First-principles data

Crystal & Symmetry & Method & Formation energy from the elements [eV atom⁻¹] \\
\hline
ScFe$_{6}$Be$_{6}$ & Immm & DFT (r2SCAN) & -0.06 \\
Cr3GeC & Cmcm & DFT (r2SCAN) & -0.04 \\
Rb$_{2}$ZnPdF$_{6}$ & I4/m & r2SCAN+rVV10 & -2.47 \\
Mn$_{2}$BrCl$_{3}$ & P$\bar{3}$m1 & DFT (PBE) & -0.98 \\